{"formula": "monoclinic CaSb₇Te₆", "sg": "Pm, monoclinic", "case": "close pair", "xc": "SOGGA", "remark": "doubtful: it includes the strain energy of another functional's geometry", "interaction energy of the pair (negative for attraction) [eV]": 0.179}
{"formula": "Ru4SeCl9Br2", "sg": "Pmm2", "case": "far pair", "xc": "r²SCAN+D3(BJ)-ATM", "remark": "doubtful: it includes the strain energy of another functional's geometry", "interaction energy of the pair (negative for attraction) [eV]": 0.083}